DFT results

Sc adatom on a free-standing 1H-WSe2 monolayer with a nearest-neighbour Se divacancy in the top layer, at the site where it settles coming from above
functional: r2SCAN+rVV10
atoms-in-molecules (AIM) charge on Sc: 1.38 e
Hirshfeld moment on Sc: 0.33 Bohr magnetons
net spin moment: 1 Bohr magnetons
shortest scandium–tungsten distance: 2.76 Å
shortest scandium–selenium distance: 2.85 Å